Simulation summary

Calculations on an O atom (bonded to 3 In and 1 Zn; 3.67 Å from the defect) at an O vacancy (charge +2; the missing O was bonded to 3 In and 1 Ga; nearest metals In at 2.4 Å, In at 2.5 Å, Ga at 2.6 Å, In at 2.8 Å and Zn at 3.4 Å) in amorphous 5:1:6 indium-gallium-zinc oxide with HSE06 on r2SCAN geometries (remark: such values missed their lab check; a learned potential made the glass) yield a nuclear quadrupole coupling constant C_Q of ¹⁷O of -2.28 MHz.
With rev-vdW-DF2//r2SCAN+rVV10, we obtain for the reaction Al(CH3COO)2* + F* + CH3COOH(g) → Al(CH3COO)3* + HF(g) at a top Al atom (originally bonded to 5 F) on α-AlF3(01-12) at its fivefold site (1.92 nm² cell) (remark: not checked against measurements; a state may be metastable) a ΔE of ligand uptake of 0.78 eV.
Calculations on HfO2 (Pca2₁) doped with Sn at 6.25% of the cation sublattice (lattice-matched to the polar phase's (001) plane under -2% biaxial strain, own minimum-energy orientation, cation disorder from a single Hf30Sn2O64 SQS) with LDA (remark: not checked against measurements) yield a minimum pseudocubic lattice parameter of 4.878 Å, a second-longest pseudocubic lattice parameter of 5.082 Å and a longest pseudocubic axis of 5.204 Å.
With PBEsol ΔSCF on r2SCAN+rVV10 geometries, we obtain for a Si atom (bonded to 3 H and Cl, and to O of the surface) of intact adsorbed SiH3Cl on a-HfO2 functionalized with OH at 6.7 groups/nm² (surface coverage 0.84 nm⁻²) (remark: not checked against measurements; one small patch, and a learned potential made the glass; at best metastable, as a reacted form is lower) a Si 2p3/2 BE shift from the gas-phase SiH3Cl value for Si with bonds to 3 H and Cl of -2.44 eV.
Calculations on hydrolysis of GeH2(OH)–SiH3 (a cluster mimicking SiGe) at the Ge–Si bond promoted by NH3(aq) (extra explicit waters: 3, etchant: 1 M, mechanism: associative, path: alternative to the lowest found) with PBE0-D3(BJ)/SMD//B3LYP-D4 (remark: this method missed its lab check; ωB97M-V's barriers for Ge and SiGe are far above those from measured etch rates) yield a largest free energy barrier at 25 °C measured from the reactants or any preceding minimum of 120.3 kJ/mol.
With HSE06 on r2SCAN geometries, we obtain for interstitial W in amorphous GeSe (charge state +3, E_F at midgap, averaged over the lowest-energy site of each cell) (remark: not checked against measurements; a learned potential made the glass) a solution energy referenced to the isolated W atom of -5.79 eV.
Calculations on a Cl atom (bonded to Ga, and to Ir of the surface) of intact adsorbed GaCl3 on Ir(111)-(2×2) with 0.25 ML of O in fcc sites (surface coverage 0.98 nm⁻²) with RPBE ΔSCF on r2SCAN+rVV10 geometries (remark: its lab check passed, but had no case like this; at best metastable, as a reacted form is lower) yield a Cl 2p3/2 core-level binding energy relative to E_F (calibrated against one experimental peak) of 198.58 eV.
With r2SCAN, we obtain for Pd at a Σ = 7 (0001) twist boundary in hcp Ru (areal solute density 1/1.33 nm⁻²) (remark: not checked against measurements) a surface segregation energy from a substitutional site in bulk Ru, solute at its most stable site on either fracture surface (negative if bound) of -0.85 eV.
With PBEsol, we obtain for Sn substituting for Si at the (211) twin boundary in C11b WSi2 (one solute atom per 0.85 nm²) (remark: not checked against measurements) a Rice-Wang change in cleavage work per impurity atom (negative when embrittling), impurity at its minimum-energy site on either cleaved surface of -1.21 eV.
Calculations on Zn2SnO4 (P4122) doped to 1.5×10²¹ cm⁻³ with Ta on the Sn sublattice (12.5% of sites) (periodic neutral impurities, r2SCAN lattice of the undoped host, spin-orbit coupling neglected) with r2SCAN (remark: the same calculation in HSE06 missed its lab check) yield an ε_F − ε_v of 3.446 eV, an upward shift of the absorption onset energy of 1.435 eV, a m*_opt (electrons) of 0.517 mₑ and an unscreened Drude plasma energy of 2.03 eV.
With HSE06-D3(BJ) on r2SCAN+rVV10 geometries, we obtain for an antiparallel bilayer of H-WTe2 on PtS2 in AbC AcA stacking (sites labeled bottom to top, uppercase for anions and lowercase for cations, strained to the same lattice parameter) (remark: not checked against measurements) an electrostatic potential jump from the vacuum below to the vacuum above of 326.6 mV.
Calculations on the gas-phase formation of InClF2 and TiCl3F from InF3 and TiCl4 via ligand exchange with ωB97M-V//ωB97X-D3(BJ) (remark: not checked against measurements) yield an enthalpy of reaction at 298 K of -88.3 kJ/mol, a Δ_rG(100 °C, 1 bar) of -95.6 kJ/mol, a Δ_rG(200 °C, 1 bar) of -97.6 kJ/mol, a Δ_rG(300 °C, 1 bar) of -99.6 kJ/mol and a Δ_rG(400 °C, 1 bar) of -101.6 kJ/mol.
Calculations on Na at an Zr site in a-Zr41Si11N48 (mean across local environments, one per site) with PBEsol on r2SCAN geometries (remark: not checked against measurements; a learned potential made the glass; other atoms move most in some hops; some hops don't start from their lowest state; sites were chosen for an easy hop of the host's atom) yield a hopping barrier to a neighbouring vacant Zr site of 0.42 eV.
With LAK on r2SCAN geometries, we obtain for an In atom (with a share of the trapped electrons; neighbours O at 2.12, 2.17, 2.29 and 2.48 Å; nearest metal Ga at 2.58 Å; 2.09 Å from the defect) at an O vacancy holding one H (charge -1; as H on metal; the missing O was bonded to 1 In and 2 Ga; nearest metals Ga at 1.8 Å, In at 2.1 Å, Ga at 2.1 Å, Ga at 3.4 Å and Ga at 3.6 Å) in non-crystalline In-Ga oxide of metal composition In:Ga = 1:5 (remark: such values missed their lab check, which had only other elements; a learned potential made the glass; metals trap two of the electrons, and in HSE06 such forms are almost never as stable as charge +1; the sign means little, as η is near 1) a ¹¹⁵In NMR quadrupolar coupling parameter C_Q of -310 MHz and a η (EFG) of 0.90.
Calculations on the gas-phase ligand exchange Mo((CH3)3CN)2(N(CH3)2)2 + SiH2Cl2 → MoH((CH3)3CN)2(N(CH3)2) + SiHCl2N(CH3)2 with ωB97M-V//ωB97X-D3(BJ) yield an Eckart κ(T) for the highest transition state at T = 100 °C of 1, an Eckart κ(T) for the highest transition state at T = 200 °C of 1, an Eckart κ(T) for the highest transition state at T = 300 °C of 1 and an Eckart κ(T) for the highest transition state at T = 400 °C of 1.
Calculations on perovskite BaTiO3 with 1 K for Ba and 1 Ta for Ti in 8 formula units (one quasi-random cell, stress-free, space group Cm, pseudocubic axes a ≤ b ≤ c, single domain at 0 K and fixed strain) with PBEsol (remark: the same calculation in r2SCAN+rVV10 missed its lab check; the cell is polar, so this may be a frozen ferroelectric's response) yield an effective dielectric constant along the b axis over a ±1 MV/cm field range of 62.0, a b-axis induced polarization at E = 1 MV/cm (stiffer bias polarity) of 4.30 μC/cm², a stored energy density at 1 MV/cm along the b axis for the stiffer field polarity of 2.05 J/cm³, a change in polarization on applying 1 MV/cm along the softer of the ±b directions of 6.50 μC/cm² and an energy storage density at 1 MV/cm along b, in the softer direction of 3.63 J/cm³.
With r2SCAN molecular dynamics, we obtain for one impact of a neutral 35 eV Ar atom on reconstructed, unterminated β-Si3N4(0001) slab (impacting along the normal, in-plane distances 1.78 Å from N (0.8 Å below the top) and 0.46 Å from Si (1.9 Å below the top), at 0 K, when the force on the projectile peaks) (remark: one trajectory, not a mean) a F_projectile of 50.8 eV/Å, a distance from the impinging particle to its closest silicon neighbor of 1.49 Å, an instantaneous penetration depth of the projectile from the topmost host atom (negative above it) of 0.69 Å and a kinetic energy (KE) of the impinging particle of 9.05 eV.
With r2SCAN+rVV10, we obtain for a surface O atom (bonded to 4 Mg, and to Ta of the adsorbate; 0.7 Å above the adsorbate-free surface's top heavy atom) beside intact adsorbed TaCl5 on bare, unpassivated (100) MgO (surface coverage 0.71 nm⁻²) (remark: a bond of the surface opens) a d(O–Mg) of 2.33 Å and a length of the O-Ta bond to the adsorbed species of 1.93 Å.
With HSE06-D3(BJ)//r2SCAN+rVV10, we obtain for the etch step (*Si)(*SiH)Si(OH)2 + HF(g) → (*SiH)SiF(OH)2 + *SiH (HF breaking the Si-Si back bond; once the site has reacted with 1 H2O) on Si(110) with a monolayer of H (one on each outermost Si atom) (cell area 1.25 nm²) (remark: not checked against measurements) an E_ads = E(surface + reactant) − E(surface) − E(reactant) of -0.52 eV and a ΔE (separated reactants → product) of -1.80 eV.
Calculations on a wurtzite-type Zn0.67Mg0.33O(0001) capacitor with Si-terminated NiSi2(111) electrodes at zero bias (t = 8 cation planes, chain-ordered alloy with zigzag chains of the less abundant cation, fluorite NiSi2 lattice-matched to the film by strain, abrupt single-domain model) with r2SCAN+rVV10 (remark: not checked against measurements; carriers spilled into the film in r2SCAN+rVV10, so barriers and fields reflect a pinned band edge, not the interface) yield an out-of-plane E-field in the film (negative if depolarizing) of 0.0 MV/cm.
With HSE06 on r2SCAN+rVV10 geometries, we obtain for Sc-doped polar orthorhombic HfO2 (Pca2₁) with Sc on 6.25% of cation sites and charge-compensating vacancies on 1.56% of O sites (ε = 0% (biaxial), (001) film, Hf30Sc2O63 SQS supercell, uniform P reversal along the tetragonal-mediated path) (remark: not checked against measurements) a ferroelectric switching barrier of 66.5 meV per formula unit.
With DD-PBE0 on HSE06 geometries, we obtain for F on O's site next to Y on Zr's site in HfZrO4 (Pc) (polar orthorhombic phase, Hf and Zr in alternate (001) planes, charge +1, spin 1/2, on the O site with 1 Hf and 2 Zr at a mean 2.11 Å, about C1 symmetry, nucleus: O with 2 Hf at 2.12 to 2.17 Å, 1 Y at 2.37 Å and 1 O at 2.39 Å, with the most spin) (remark: a lower, rearranged state exists) a ¹⁷O Fermi contact term of -45.4 MHz, a ¹⁷O anisotropic hfi parameter (A∥ − a)/2 of -100 MHz, a C_Q(¹⁷O) of -10.9 MHz and a Voronoi atomic spin population ρ of 0.645 electrons.
With r2SCAN, we obtain for C on N's site next to a vacancy of N in Si2N2O (Cmc21) (charge +2) (remark: such values missed their lab check) a N 1s BE(defective) − BE(pristine), initial state only, single atom, higher-valued of 2 kinds of site at 3.6 Å from the defect centre of 1.86 eV, an initial-state chemical shift of the oxygen 1s binding energy for one atom 4.0 Å from the centre of the defect, referenced to the perfect lattice of 1.86 eV, an initial-state chemical shift of the nitrogen 1s binding energy for one atom 4.1 Å from the centre of the defect, referenced to the perfect lattice of 1.51 eV, an initial-state chemical shift of the nitrogen 1s binding energy for one atom 4.2 Å from the centre of the defect, referenced to the perfect lattice of 0.78 eV and an initial-state chemical shift of the nitrogen 1s binding energy for one atom 5.7 Å from the centre of the defect, referenced to the perfect lattice of 2.54 eV.
With rev-vdW-DF2 + harmonic transition-state theory, we obtain for H migration at Pd(111) (toward the bulk) (H adlayer of 15.1 atoms nm⁻² (9 per cell), least tightly bound atom moving from its most stable site on the surface into the most stable site in the top 2.15 Å, others staying on the surface, no tunneling) (remark: not checked against measurements) a log10 of the rate coefficient in 1/s at 200 °C of 7.5, a log10 of the rate coefficient in 1/s at 300 °C of 8.5 and a log10 of the rate coefficient in 1/s at 400 °C of 9.2.
Calculations on Sr-doped polar orthorhombic Hf0.5Zr0.5O2 (Pca2₁) with Sr on 3.12% of cation sites and charge-compensating vacancies on 1.56% of O sites (lattice-matched to the polar phase's (111) plane under -1% biaxial strain, own minimum-energy orientation, cation disorder from a single Zr16Hf15SrO63 SQS) with LDA (remark: not checked against measurements) yield a minimum pseudocubic lattice parameter of 4.987 Å, a second-longest pseudocubic lattice parameter of 5.020 Å and a longest pseudocubic axis of 5.184 Å.
Calculations on Bi on Ta's site in TiTaN2 (I41/amd) (an ordered alloy) with r2SCAN (remark: not checked against measurements) yield a heat of solution of bismuth (references: bulk Bi and bulk Ta) of 7.14 eV.
Calculations on the gas-phase dissociative ionization e⁻ + NiF(iPr-amd) → NiF⁺ + iPr-amd + 2 e⁻ (iPr-amd: N,N'-diisopropylacetamidinato) with B2GP-PLYP-D3(BJ)//ωB97X-D3(BJ) (remark: not checked against measurements) yield a 0 K thermochemical threshold energy of 13.29 eV.
Calculations on aqueous-phase rupture of the Si–Ge linkage in Si(OH)3-GeH3, a cluster mimicking SiGe, by OH⁻ in the presence of N(CH3)4⁺ (microsolvated by 3 additional H2O, c(preassociated etchant) = 1 mol/L, associative path) with ωB97M-V/SMD//B3LYP-D4 (remark: this method missed its lab check) yield a free energy of the pre-reaction complex with respect to the isolated reactants at 25 °C of -23.6 kJ/mol, a free energy of the Si–O bond-forming transition state TS1 relative to the isolated reactants at 25 °C of 32.4 kJ/mol, a free-energy difference at 25 °C (first intermediate, an adduct, minus separated reactants) of -5.4 kJ/mol, a free energy of the second transition state (Si–Ge bond breaking) relative to the isolated reactants at 25 °C of -3.1 kJ/mol, a ΔG of the second intermediate vs. separated reactants (bond broken, new group bound to the center, 25 °C) of -57.3 kJ/mol and a Gibbs free energy change at 25 °C from the isolated reactants to the third transition state (transfer of hydrogen) of -38.1 kJ/mol.
With PBEsol ΔSCF on r2SCAN+rVV10 geometries, we obtain for a C atom (in C2H6Al; bonded to 3 H and Al, and to Ga of the surface) of reacted AlMe3 (split into C2H6Al (on Ga and O) and CH3 (on Ga)) on bare (010) face of beta-Ga2O3 (surface coverage 0.73 nm⁻²) (remark: its lab check passed, but had no case like this; the surface is metastable, as it has a lower form; other products may be lower) a binding energy E_b of the carbon 1s level with respect to the vacuum level of the surface without adsorbates (calibrated to one measured line) of 290.69 eV.
With r2SCAN, we obtain for Pd at the Ru/TiN coincidence phase boundary, (0001) plane of Ru against the N-terminated (111) plane of TiN (solute coverage 1 atom per 1.01 nm², 16:13 coincidence cell, 13.9° rotation, TiN strained 0.3% and 0.3%) (remark: this method missed its lab check; an idealized interface, with no sites tried inside the TiN) a change in ideal work of separation per segregant atom, Rice-Wang thermodynamic model, segregant on the TiN fracture surface (negative if embrittling) of 0.85 eV and a shift in the work of separation per unit interface area due to segregation, for cleavage leaving the solute on TiN of 0.13 J/m2.
Calculations on interstitial W in amorphous SiO2 (charge state +2, E_F at midgap, averaged over the lowest-energy site of each cell) with DD-PBE0 on r2SCAN geometries (remark: not checked against measurements; a learned potential made the glass; this method may prefer other sites) yield a solution energy referenced to the isolated W atom of -1.94 eV.
With HSE06 on r2SCAN geometries, we obtain for an O atom (bonded to 2 Ga and 1 Zn at 1.81 to 1.90 Å) in non-crystalline Ga-Zn oxide of metal composition Ga:Zn = 5:1 (undefected host, quenched structure no. 6) (remark: such values missed their lab check; a learned potential made the glass) a nuclear quadrupole coupling constant C_Q of ¹⁷O of 6.18 MHz.